Compound, Space group, Theory, Bulk modulus B_0 [GPa]
ZrCoNiGaAl4, I4mm, DFT-r2SCAN, 129
Si40C39, I-4, DFT-r2SCAN, 219